First-principles data

With HSE06, we obtain for Sr incorporated on the Zr sublattice paired with an O-site vacancy in m-zirconium(IV) oxide (charge +1, spin 1/2, on the O site with 3 Zr at a mean 2.09 Å, about C1 symmetry, nucleus: Zr with 7 O at 2.02 to 2.38 Å, 2.34 Å from the atom with the most spin) (remark: this charge is never the stable one; the isotropic part is numerically unsure by about 3 MHz; the isotropic part lacks core polarization) a smallest-magnitude principal value of the ⁹¹Zr hyperfine tensor of 9.54 MHz, a ⁹¹Zr hyperfine interaction tensor eigenvalue of second-largest magnitude of 12.1 MHz and a ⁹¹Zr principal hyperfine coupling constant of largest magnitude of 12.5 MHz.